Calculated properties

At the r2SCAN level, S on Ge's site in diamond-cubic Ge [Fd-3m] (at the measured lattice, charge 0, atom: Ge with 1 S at 2.38 Å and 3 Ge at 2.45 to 2.47 Å, 2.4 Å from the defect) shows a ground-state q$_{Bader}$(Ge) of 0.26 e and a Ge Bader charge variation ΔQ with respect to the perfect lattice of 0.26 e.
At the r2SCAN level, Ge replacing Nb at the peak of the γ-surface path for a 1/2[1-11] displacement on (110) in Nb (niobium) [Im-3m] shows a Q$_{Bader}$(Ge), site nearest the fault plane of -1.16 e, a d$_{NN}$(Ge), site closest to fault plane of 2.771 Å, a Bader charge of Ge far from the fault of -1.13 e, a Ge nearest-neighbour distance far from the fault plane of 2.857 Å and a relaxation volume far from the fault of -3.7 Å^3.
According to r2SCAN, Ge on W's site in amorphous W2N (mean over sites) (remark: a learned potential made the glass) has a net Bader charge of Ge of -0.43 e, a Bader volume of Ge of 15.6 Å^3, a local moment on the Ge atom of 0.0 Bohr magnetons and a d$_{min}$(Ge–X), X = any neighbouring atom of 2.51 Å.
At the r2SCAN level, an extra Ge atom in amorphous fluorosilicate glass (SiOF) with 7% F (charge +1, mean over cells' lowest sites) (remark: the glass is a bond-switching model) shows a net Bader charge of Ge of 0.81 e and a total magnetisation of 1 Bohr magnetons.